First-principles data

Q: What does HSE06//r2SCAN+rVV10 give for the reaction Cl(surface) + 1/2 F2(g) → F(surface) + 1/2 Cl2(g) on Si0.5Ge0.5(100)-(2×1), with one Cl on each dimer atom, after replacing 1.6 Cl per nm² by F (1.23 nm² cell) (remark: r2SCAN+rVV10 missed its lab check on metals; one random arrangement of the alloy)?
A: The mean reaction energy between zero coverage and this coverage is -2.13 eV.

Task: estimate the RPBE//r2SCAN+rVV10 result for the reaction Cl(surface) + HF(g) → F(surface) + HCl(g) on partially F-substituted Si(100)-(2×1):Cl (one Cl per dimer atom, 1.7 Cl nm⁻² exchanged for F) (1.18 nm² cell) (remark: r2SCAN+rVV10 missed its lab check on metals).
Answer: mean reaction energy between zero coverage and this coverage -0.27 eV and mean reaction energy between 0.8 nm⁻² and this coverage -0.27 eV

Q: What does rev-vdW-DF2//r2SCAN+rVV10 give for the reaction 1/2 H2(g) → H(surface) on initially bare Al(110), after adsorbing 17.8 H per nm² (0.90 nm² cell) (remark: r2SCAN+rVV10 missed its lab check; a rebuilt layer, which a real surface needn't reach)?
A: The mean reaction energy between zero coverage and this coverage is 0.02 eV and the mean reaction energy between 13.3 nm⁻² and this coverage is 0.03 eV.

Q: What does rev-vdW-DF2//r2SCAN+rVV10 give for the reaction Cl(g) → Cl(surface) on initially bare Pt(111), after adsorbing 3.7 Cl per nm² (0.80 nm² cell) (remark: r2SCAN+rVV10 missed its lab check; r2SCAN+rVV10's magnetism here may be an artefact)?
A: The mean reaction energy between zero coverage and this coverage is -2.82 eV.

Q: What does HSE06//r2SCAN+rVV10 give for the reaction N(surface) + 3/2 F2(g) → 3 F(surface) + 1/2 N2(g) on rearranged form of bare β-Si3N4(0001), after replacing 2.0 N per nm² by 3 F each (1.50 nm² cell) (remark: not checked against measurements; a rebuilt layer, which a real surface needn't reach; its edge-sharing tetrahedra may be unusually reactive)?
A: The mean reaction energy between zero coverage and this coverage is -16.62 eV.

Task: estimate the HSE06//r2SCAN+rVV10 result for the reaction OH(surface) + 1/2 F2(g) → F(surface) + 1/2 O2(g) + 1/2 H2(g) on hydroxylated monoclinic HfO2(-111), with 2.3 terminal OH and 2.3 bridging OH per nm², after replacing 4.6 OH per nm² by F (1.31 nm² cell) (remark: not checked against measurements).
Answer: mean reaction energy between zero coverage and this coverage -0.72 eV

Task: estimate the HSE06//r2SCAN+rVV10 result for the reaction O(surface) + Cl2(g) → 2 Cl(surface) + 1/2 O2(g) on previously bare (111) facet of bixbyite-phase In2O3 on which O atoms at an areal density of 6.8 nm⁻² have each been replaced with 2 Cl (1.78 nm² cell) (remark: not checked against measurements; a rebuilt layer, which a real surface needn't reach).
Answer: mean reaction energy between zero coverage and this coverage -0.81 eV

Task: estimate the r2SCAN+rVV10 result for the reaction OH(surface) + HCl(g) → Cl(surface) + H2O(g) on GaN(0001) surface with 3/4 ML OH and 1/4 ML H2O atop Ga, after substitution of Cl for 1.0 OH per nm² (1.05 nm² cell) (remark: not checked against measurements; the polar slab has an unscreened field; the starting surface has a lower form).
Answer: mean reaction energy between zero coverage and this coverage -0.66 eV

Task: estimate the rev-vdW-DF2//r2SCAN+rVV10 result for the reaction HF(g) → F(surface) + 1/2 H2(g) on F/Ru(0001) with 7.9 F atoms nm⁻² adsorbed on the originally clean surface (0.76 nm² cell) (remark: r2SCAN+rVV10 missed its lab check).
Answer: mean reaction energy between zero coverage and this coverage -0.32 eV

Q: What does rev-vdW-DF2//r2SCAN+rVV10 give for the reaction N(surface) + 3/2 Cl2(g) → 3 Cl(surface) + 1/2 N2(g) on initially bare TiN(111), ending in Ti, after replacing 3.2 N per nm² by 3 Cl each (0.93 nm² cell) (remark: not checked against measurements; its electronic state is in doubt; r2SCAN+rVV10's magnetism here may be an artefact)?
A: The mean reaction energy between zero coverage and this coverage is -7.38 eV.

Task: estimate the RPBE//r2SCAN+rVV10 result for the reaction OH(surface) + HF(g) → F(surface) + H2O(g) on rearranged form of amorphous SiO2 with OH, after replacing 4.1 OH per nm² by F (1.45 nm² cell) (remark: not checked against measurements; a rebuilt layer, which a real surface needn't reach; one patch of a glass that a learned potential made).
Answer: mean reaction energy between zero coverage and this coverage -0.34 eV and mean reaction energy between 2.8 nm⁻² and this coverage -0.22 eV

Task: estimate the rev-vdW-DF2//r2SCAN+rVV10 result for the reaction HF(g) → HF(surface, split or whole) on F-containing a-Al2O3 with 1.8 HF/nm² adsorbed (rearranged structure) (1.11 nm² cell) (remark: not checked against measurements; a rebuilt layer, which a real surface needn't reach; one patch of a glass that a learned potential made).
Answer: mean reaction energy between zero coverage and this coverage -1.42 eV and mean reaction energy between 0.9 nm⁻² and this coverage -1.32 eV